Simulation summary

formula	space group	system	lab value	functional	remark	result
Y<sub>2</sub>Pd<sub>2</sub>PBiO<sub>2</sub>	P4mm	-	-	hybrid DFT (HSE06)	-	near-Fermi-level density of states (DOS, window half-width ≈ 0.2 eV) 0.429 states/eV per atom
HfTaNbC<sub>3</sub>	P3m1	-	-	DFT (r2SCAN)	-	near-Fermi-level density of states (DOS, window half-width ≈ 0.2 eV) 0.266 states/eV per atom; direction-averaged Drude plasma frequency 5.665 eV; unscreened plasma energy in the basal plane 5.916 eV; c-axis Drude plasma frequency 5.125 eV; direction-averaged ρλ 11.77 10⁻¹⁶ Ω m²; bulk resistivity × MFP, basal plane 10.87 10⁻¹⁶ Ω m²
Ca<sub>2</sub>Pt<sub>2</sub>Sn	Immm	-	-	WC	-	near-Fermi-level density of states (DOS, window half-width ≈ 0.2 eV) 0.505 states/eV per atom
WPtAu	I4mm	-	-	DFT-PBEsol	-	near-Fermi-level density of states (DOS, window half-width ≈ 0.2 eV) 0.518 states/eV per atom; average Fermi velocity 5.745 10⁵ m/s; VRH shear modulus G 94.79 GPa; Hill-averaged Young's modulus 252.5 GPa; C<sub>11</sub> 434.2 GPa; C<sub>12</sub> 132.7 GPa
TiNbMoZn	P4mm	-2% uniaxial deformation along [001]	-	rVV10	-	near-Fermi-level density of states (DOS, window half-width ≈ 0.2 eV) 0.857 states/eV per atom; average Fermi velocity 2.793 10⁵ m/s; E<sub>strain</sub> 3.528 meV atom⁻¹; uniaxial tensile stress (negative in compression) -3.275 GPa
Au<sub>3</sub>GaBi<sub>2</sub>	I4/mmm	lattice parameters set to Au<sub>3</sub>SnBi<sub>2</sub> values	-	DFT-PBEsol	doubtful	near-Fermi-level density of states (DOS, window half-width ≈ 0.2 eV) 0.440 states/eV per atom
PtRhCu<sub>2</sub>	Fm-3m	-	-	TM	-	near-Fermi-level density of states (DOS, window half-width ≈ 0.2 eV) 1.347 states/eV per atom; average Fermi velocity 2.402 10⁵ m/s; spin polarization P close to the Fermi level -44.81 %; largest single-site spin moment (m<sub>max</sub>) 0.699 μB
SrZnGaGe2	I-4m2	on the lattice of SrMgGaGe2	-	DFT (r2SCAN)	-	near-Fermi-level density of states (DOS, window half-width ≈ 0.2 eV) 0.336 states/eV per atom; direction-averaged Drude plasma frequency 4.782 eV; unscreened plasma energy in the basal plane 4.282 eV; c-axis Drude plasma frequency 5.653 eV; direction-averaged ρλ 17.65 10⁻¹⁶ Ω m²; bulk resistivity × MFP, basal plane 21.05 10⁻¹⁶ Ω m²
Ca<sub>3</sub>MgN	Pm-3m	-	-	SOGGA	-	near-Fermi-level density of states (DOS, window half-width ≈ 0.2 eV) 0.711 states/eV per atom; VRH shear modulus G 30.66 GPa; Hill-averaged Young's modulus 75.05 GPa; C<sub>11</sub> 81.79 GPa; C<sub>12</sub> 27.08 GPa; C<sub>44</sub> 33.08 GPa
PtZn3	I4/mmm	-	-	DFT (LDA)	-	near-Fermi-level density of states (DOS, window half-width ≈ 0.2 eV) 0.214 states/eV per atom; average Fermi velocity 9.983 10⁵ m/s; direction-averaged Drude plasma frequency 6.884 eV; unscreened plasma energy in the basal plane 7.502 eV; c-axis Drude plasma frequency 5.444 eV; direction-averaged ρλ 11.10 10⁻¹⁶ Ω m²
CdPbSe2	P4/mmm	-	-	DFT-PBEsol	-	near-Fermi-level density of states (DOS, window half-width ≈ 0.2 eV) 0.171 states/eV per atom; average Fermi velocity 6.469 10⁵ m/s; VRH shear modulus G 27.08 GPa; Hill-averaged Young's modulus 70.56 GPa; C<sub>11</sub> 94.95 GPa; C<sub>12</sub> 58.81 GPa
Fe<sub>3</sub>PdC	Pm-3m	-	-	N12	-	near-Fermi-level density of states (DOS, window half-width ≈ 0.2 eV) 0.933 states/eV per atom; spin polarization P close to the Fermi level -67.37 %; largest single-site spin moment (m<sub>max</sub>) 1.909 μB
Lu<sub>2</sub>AuZn	Pm	-	-	r²SCAN+SOC	-	near-Fermi-level density of states (DOS, window half-width ≈ 0.2 eV) 0.546 states/eV per atom; average Fermi velocity 3.792 10⁵ m/s
NiCu3	Pm-3m	on the lattice of NiPt3	-	DFT-PBEsol	doubtful	near-Fermi-level density of states (DOS, window half-width ≈ 0.2 eV) 0.660 states/eV per atom; average Fermi velocity 3.479 10⁵ m/s
SrNi2Zn3	P6/mmm	-	-	DFT-PBEsol	-	near-Fermi-level density of states (DOS, window half-width ≈ 0.2 eV) 0.530 states/eV per atom; VRH shear modulus G 43.17 GPa; Hill-averaged Young's modulus 111.9 GPa; C<sub>11</sub> 132.0 GPa; C<sub>12</sub> 49.17 GPa; C<sub>13</sub> 78.78 GPa
CoPt3	Pm-3m	-	ordered moment 1.64 μB (Cu3Au type, for Co, atomically ordered)	WC	-	near-Fermi-level density of states (DOS, window half-width ≈ 0.2 eV) 1.392 states/eV per atom; average Fermi velocity 3.020 10⁵ m/s; spin polarization P close to the Fermi level -45.21 %; largest single-site spin moment (m<sub>max</sub>) 1.957 μB
ReNi2	Cmcm	-	-	r²SCAN+rVV10	-	near-Fermi-level density of states (DOS, window half-width ≈ 0.2 eV) 0.670 states/eV per atom
Y<sub>3</sub>Ni<sub>2</sub>Au	P4/mmm	-	-	DFT (LDA)	-	near-Fermi-level density of states (DOS, window half-width ≈ 0.2 eV) 0.751 states/eV per atom
TlAlO<sub>2</sub>	P6<sub>3</sub>/mmc	-	-	DFT-PBEsol	-	near-Fermi-level density of states (DOS, window half-width ≈ 0.2 eV) 0.098 states/eV per atom
RuPt2Zn	P4/mmm	-	-	SCAN	-	near-Fermi-level density of states (DOS, window half-width ≈ 0.2 eV) 0.818 states/eV per atom; average Fermi velocity 4.079 10⁵ m/s
ZrCu4Al	F-43m	-	-	DFT (LDA)	-	near-Fermi-level density of states (DOS, window half-width ≈ 0.2 eV) 0.597 states/eV per atom
ZrAg<sub>2</sub>In	P2/m	-	-	DFT (LDA)	-	near-Fermi-level density of states (DOS, window half-width ≈ 0.2 eV) 0.469 states/eV per atom; average Fermi velocity 5.306 10⁵ m/s
Ba<sub>2</sub>ZnCd	P4/mmm	lattice parameters set to Ba<sub>2</sub>ZnIn values	-	DFT (r2SCAN)	-	near-Fermi-level density of states (DOS, window half-width ≈ 0.2 eV) 0.761 states/eV per atom; average Fermi velocity 5.379 10⁵ m/s; direction-averaged Drude plasma frequency 4.550 eV; unscreened plasma energy in the basal plane 4.519 eV; c-axis Drude plasma frequency 4.612 eV; direction-averaged ρλ 15.73 10⁻¹⁶ Ω m²
AlGa2	Fd-3m	-	-	r²SCAN+D3(BJ)	-	near-Fermi-level density of states (DOS, window half-width ≈ 0.2 eV) 0.365 states/eV per atom